DFT results

According to r2SCAN+rVV10, Sr2GeS4 [P21/m, No. 11] has a percent change of axes for 1 percent of volume (a) of 0.33, a percent change of axes for 1 percent of volume (b) of 0.39 and a percent change of axes for 1 percent of volume (c) of 0.26. At the r2SCAN level, SrBiO2Br [Cmcm, No. 63] shows a percent change of axes for 1 percent of volume (a) of 0.20, a percent change of axes for 1 percent of volume (b) of 0.67 and a percent change of axes for 1 percent of volume (c) of 0.13.